Computed values

crystal & symmetry & case & theory & remark & result \\
\hline
Zr4P3S & R-3m & neutral P-on-S antisite, 32-atom cell, from the pure elements & r²SCAN & - & formation energy 0.25 eV \\
ordered Ge2.5Si2.5C & P3m1 & - & GGA-PBEsol & - & theoretical gap between filled and empty levels 0.000 eV \\
Ti3FeCoZn & I4/mmm & - & r²SCAN & doubtful: the cell and its end members may not have kept one structure & energy of mixing from Ti3Fe2Zn and Ti3Co2Zn in the P4/mmm structure -67.69 meV/atom \\
CsKAs2F8 & C2 & - & SevenNet-l3i5 (machine-learned potential) & - & formation energy -2.48 eV/atom \\
AlAg4Sc5(110) slab & P4/mmm & 7.2 Å thin film & GGA-PBEsol & - & density of states within about 0.2 eV of the Fermi level 1.140 states/eV per atom \\
full-Heusler AlCo2Mn & - & Sn-on-Co substitution (Sn_Co), 1 out of 16 & GGA-PBEsol & - & density of states within about 0.4 eV of the Fermi level 0.611 states/eV per atom; spin polarisation near the Fermi level 56.06 %; net spin moment of the cell 33.08 μB; largest spin moment on one atom 2.683 μB \\
cuprite cuprous oxide & - & Ge-on-Cu substitution (Ge_Cu), 6.25% Ge doping & HSE12 & - & theoretical gap between filled and empty levels 0.000 eV \\
cesium borohydride(001) slab & F-43m & 14.4 Å thin film & r2SCAN+D3(BJ) & - & theoretical smallest direct gap 5.925 eV \\